{"compound": "lithium copper hydride LiCuH₂", "space_group": "I4̄2d, tetragonal", "method": "r²SCAN+D3(BJ)", "remark": "doubtful: it includes the strain energy of another functional's geometry", "ΔE (vs. P4/mmm phase) [meV per atom]": -77.58}
{"compound": "titanium sulfide Ti₅S₈", "space_group": "C2/m, monoclinic", "system": "ε_biax = +2.4% in the (001) plane, all other strains zero", "method": "DFT (PBEsol)", "mean density of states in a window of roughly ±0.4 eV centred on E_F [states/eV per atom]": 0.583, "strain energy [meV per atom]": 8.933, "mean in-plane stress (negative in compression) [GPa]": 3.899}
{"compound": "InGaO3", "space_group": "R-3", "system": "at 16 GPa", "method": "DFT (PBEsol)", "hole conductivity effective mass (directional harmonic mean) [mₑ]": 2.342}
{"compound": "CoPtCu", "space_group": "P3m1", "system": "+4.5% biaxial strain in the (0001) plane", "method": "DFT (PBE)", "lattice parameter along the a axis [Å]": 2.796, "c-axis length [Å]": 6.170, "ρ [g/cm^3]": 12.62, "mean nearest-neighbor separation [Å]": 2.560, "shortest Co–neighbor distance in the first coordination shell [Å]": 2.529, "largest Co–ligand distance in the first coordination shell [Å]": 2.796}